First-principles data

Calculations on TaNb2VN4 [P-6m2] with MACE-MPA-0 (machine-learned potential) (remark: without LO-TO splitting) yield an ω_max(Γ) of 558 cm-1.
Calculations on tetragonal Pt2ZrSr [P4/mmm, #123] with PBEsol (remark: without LO-TO splitting) yield an ω_max(Γ) of 195 cm-1.
With PBEsol, we obtain for orthorhombic Pd5Mo [Cmmm, #65] (remark: without LO-TO splitting) an ω_max(Γ) of 225 cm-1.
Calculations on monoclinic ordered Hf0.5Ti0.5Ni [P2_1/m, #11] with MACE-MPA-0 (machine-learned potential) (remark: without LO-TO splitting) yield an ω_max(Γ) of 207 cm-1.
Calculations on tetragonal Ni2Hf2Mg [P4/mbm, #127] with MACE-MPA-0 (machine-learned potential) (remark: without LO-TO splitting) yield an ω_max(Γ) of 236 cm-1.
With PBEsol, we obtain for rhombohedral SnCu2Sr [R-3m, #166] (remark: without LO-TO splitting) an ω_max(Γ) of 206 cm-1.
Calculations on monoclinic RhLaGe [C2/m, #12] with PET-OMat-S (machine-learned potential) (remark: without LO-TO splitting) yield an ω_max(Γ) of 254 cm-1.
With EAM (force field), we obtain for tetragonal Al8Au [I4/mmm, #139] (remark: without LO-TO splitting) an ω_max(Γ) of 254 cm-1.
Calculations on cubic TiNaCs2F6 [Fm-3m, #225] with PBEsol (remark: without LO-TO splitting) yield an ω_max(Γ) of 489 cm-1.
With PBEsol, we obtain for trigonal Cr2SbTe6 [P-31m, #162] (remark: not the ground state; without LO-TO splitting) an ω_max(Γ) of 233 cm-1.
Calculations on tetragonal Ag8Ni [I4/mmm, #139] with PET-OMat-S (machine-learned potential) (remark: without LO-TO splitting) yield an ω_max(Γ) of 158 cm-1.
With PBEsol, we obtain for FeRh2Al3 [P4/mmm] (remark: without LO-TO splitting) an ω_max(Γ) of 396 cm-1.
Calculations on cubic Zn4Pd4Ba3 [I-43m, #217] with MACE-MPA-0 (machine-learned potential) (remark: without LO-TO splitting) yield an ω_max(Γ) of 183 cm-1.
Calculations on monoclinic Ba7Sb4O [C2/m, #12] with PBEsol (remark: without LO-TO splitting) yield an ω_max(Γ) of 398 cm-1.
Calculations on MgRh4Zn3 [R-3m] with PET-MAD-S 1.6 (machine-learned potential) (remark: without LO-TO splitting) yield an ω_max(Γ) of 319 cm-1.
With PBEsol, we obtain for tetragonal AlRh2Ti [I4/mmm, #139] (remark: without LO-TO splitting) an ω_max(Γ) of 329 cm-1.
With EAM (force field), we obtain for tetragonal Al2Cu3Au [I4_1/amd, #141] (remark: without LO-TO splitting) an ω_max(Γ) of 281 cm-1.
Calculations on monoclinic AlGaBAs3 [Cm, #8] with PET-OMAD-S (machine-learned potential) (remark: without LO-TO splitting) yield an ω_max(Γ) of 599 cm-1.
Calculations on tetragonal Ni2TaMg [P4/mmm, #123] with PET-OMat-S (machine-learned potential) (remark: without LO-TO splitting) yield an ω_max(Γ) of 267 cm-1.
Calculations on orthorhombic ordered Ga0.4Al0.6As0.6Sb0.4 [Imm2, #44] with PET-OMAD-S (machine-learned potential) (remark: without LO-TO splitting) yield an ω_max(Γ) of 357 cm-1.
With PBEsol, we obtain for tetragonal PtCo2Rh [I-4m2, #119] (remark: without LO-TO splitting) an ω_max(Γ) of 225 cm-1.
Calculations on orthorhombic SnInAg2Ba [Imm2, #44] with PET-MAD-S 1.6 (machine-learned potential) (remark: without LO-TO splitting) yield an ω_max(Γ) of 152 cm-1.
With EAM (force field), we obtain for hexagonal AgCo3 [P-6m2, #187] (remark: without LO-TO splitting) an ω_max(Γ) of 296 cm-1.
Calculations on tetragonal Au5MgSr [I-4m2, #119] with PET-OMAD-S (machine-learned potential) (remark: without LO-TO splitting) yield an ω_max(Γ) of 289 cm-1.
With PBEsol, we obtain for trigonal CoSrSeO6 [P312, #149] (remark: without LO-TO splitting) an ω_max(Γ) of 704 cm-1.
With vdW-DF-cx, we obtain for tetragonal TiScSi [P4/nmm, #129] (remark: without LO-TO splitting) an ω_max(Γ) of 326 cm-1.
Calculations on tetragonal AlCu2Co2 [I4/mmm, #139] with r2SCAN (remark: doubtful: it relaxed to a cell whose proportions differ from the given one's by over 8%; without LO-TO splitting) yield an ω_max(Γ) of 360 cm-1.
Calculations on InSn2Te4 [I-42d] with PET-OMat-S (machine-learned potential) (remark: without LO-TO splitting) yield an ω_max(Γ) of 160 cm-1.
With PET-OMat-S (machine-learned potential), we obtain for Nb6C5N [P-31m] (remark: without LO-TO splitting) an ω_max(Γ) of 698 cm-1.
With PBEsol, we obtain for monoclinic NiPtFe [C2, #5] (remark: without LO-TO splitting) an ω_max(Γ) of 259 cm-1.
With PET-OMat-S (machine-learned potential), we obtain for orthorhombic Cu2GeS2Te [Imm2, #44] (remark: without LO-TO splitting) an ω_max(Γ) of 345 cm-1.
Calculations on Fe5Pd7 [C2/m] with MEAM (force field) (remark: without LO-TO splitting) yield an ω_max(Γ) of 209 cm-1.